## reduced-density amorphous InGaZnO4 (ρ = 5.24 g cm⁻³), Ga atom (bonded to 4 O; 3.98 Å from the defect) at interstitial H (charge -1; as H on metal; nearest metals In at 1.8 Å, Zn at 2.0 Å, Zn at 2.4 Å, Zn at 2.5 Å and In at 3.2 Å)
r2SCAN results
remark: such values missed their lab check; a learned potential made the glass; usually not the lowest form at this charge
quadrupole coupling C_Q of ⁷¹Ga: -21.5 MHz
field-gradient asymmetry η: 0.59